Computed values

When K2TlNpCl6 (P21/c) is calculated with r2SCAN+rVV10, the effective density of states in the valence band at room temperature is 7.4e+20 cm^-3, the spacing between the uppermost valence band and the next one of like spin is 0.00 eV and the absolute energy difference between the majority- and minority-spin VBMs is 2.16 eV. We ran r2SCAN+rVV10 on NpBr4 (P2/c) and found that its effective density of states in the valence band at room temperature is 1.1e+20 cm^-3, its spacing between the uppermost valence band and the next one of like spin is 0.00 eV and its absolute energy difference between the majority- and minority-spin VBMs is 0.45 eV. We ran r²SCAN on Bi$_{12}$F$_{5}$O$_{16}$ (P-1) and found that its effective density of states in the valence band at room temperature is 4.4e+20 cm^-3, its spacing between the uppermost valence band and the next one of like spin is 0.00 eV and its absolute energy difference between the majority- and minority-spin VBMs is 0.31 eV. We ran r²SCAN on Eu(CH$_{3}$ON)$_{2}$(HCO$_{2}$)$_{3}$ (C2) and found that its effective density of states in the valence band at room temperature is 5.6e+20 cm^-3, its spacing between the uppermost valence band and the next one of like spin is 0.01 eV and its absolute energy difference between the majority- and minority-spin VBMs is 0.20 eV. We ran r2SCAN+U on AsCrGaO$_{6}$ (P4$_{2}$nm) and found that its effective density of states in the valence band at room temperature is 7.9e+19 cm^-3, its spacing between the uppermost valence band and the next one of like spin is 0.00 eV and its absolute energy difference between the majority- and minority-spin VBMs is 0.24 eV. When NaO$_{6}$V$_{3}$ (P-1) is calculated with r2SCAN+U, the effective density of states in the valence band at room temperature is 3.3e+20 cm^-3, the spacing between the uppermost valence band and the next one of like spin is 0.00 eV and the absolute energy difference between the majority- and minority-spin VBMs is 2.22 eV. We ran r²SCAN on CuF$_{6}$Mg$_{2}$ (Cmce) and found that its effective density of states in the valence band at room temperature is 9.3e+20 cm^-3, its spacing between the uppermost valence band and the next one of like spin is 0.00 eV and its absolute energy difference between the majority- and minority-spin VBMs is 0.45 eV. We ran r2SCAN+U on Br$_{5}$CeLa (P2$_{1}$/m) and found that its effective density of states in the valence band at room temperature is 1.3e+20 cm^-3 and its spacing between the uppermost valence band and the next one of like spin is 0.00 eV.